TaMoC2 (space group P-6m2) / PBEsol / elastic Debye temperature: 607.3 K
Mn3Au3Sn2 (space group Amm2) / MACE-MPA-0 (machine-learned potential) / elastic Debye temperature: 142.2 K
SnGeSi4 (space group P3m1) / PBE / elastic Debye temperature: 423.8 K
Ta2Mo8Ge3Si3 (space group C2) / PET-OMat-S (machine-learned potential) / elastic Debye temperature: 431.3 K
Pb4Se3S (space group Pm-3m) / PBE / elastic Debye temperature: 200.4 K
Pd3PtS4 (space group Fmmm) / r2SCAN / elastic Debye temperature: 236.1 K
Y3LuN4 (space group Pm-3m) / PBE / elastic Debye temperature: 566.1 K / highest zone-centre vibration of the computed cell: 445.3 cm⁻¹
Cs3RbH4 (space group Pm-3m) / optB88-vdW / elastic Debye temperature: 167.3 K
GaAlIn2O6 (space group Cm) / MACE-MPA-0 (machine-learned potential) / elastic Debye temperature: 385.6 K
SiGeC2 (space group P-4m2) / r2SCAN / elastic Debye temperature: 911.1 K
Fe12SnPbBi2 (space group P-6m2) / PET-OMat-S (machine-learned potential) / elastic Debye temperature: 279.6 K
Nb4C3N2 (space group C2/m) / PET-OMat-S (machine-learned potential) / elastic Debye temperature: 548.1 K
Rb3NaF4 (space group Pm-3m) / PBEsol / elastic Debye temperature: 256.3 K
Lu3GaO6 (space group R-3) / PBEsol / elastic Debye temperature: 394.6 K
Cd4TeSe3 (space group P-43m) / PBE / elastic Debye temperature: 175.4 K
Ti2CO (space group R-3m) / PBEsol / elastic Debye temperature: 817.5 K